KLiSe (P4/nmm); r²SCAN; energy required to release solid Se: 4.18 eV atom⁻¹; first-stage gravimetric selenium release capacity: 31.6 %